DFT results

[MACE-MPA-0 (machine-learned potential)] Sr2Ca2SbBiO (I4mm), ε_[001] = -2%, uniaxial: strain energy per atom = 2.775 meV atom⁻¹, tension-positive uniaxial stress = -1.550 GPa